Simulation summary

| compound | case | method | remark | maximum ALD window temperature in a 50–400 °C scan [°C] |
|---|---|---|---|---|
| thermal atomic layer deposition of Rh on Rh(111) using Rh(CH2CHCH2)3, CH3CH2I and H2, pulsed in that order | doses: 10 Pa for 2 s then 100 Pa for 10 s then 100 Pa for 10 s, with 5 s purges | a mean-field microkinetic model on rev-vdW-DF2 (worse than guessing on published processes) | this model missed its lab check; the model has no sink for the precursor's carbon, so any that stays limits growth; no sign that the precursor is stable; the precursor may go on decomposing, so the real window may end far lower; the film may be impure; by-products leave only because the model's crowding weakens their binding; the window has gaps | 400 |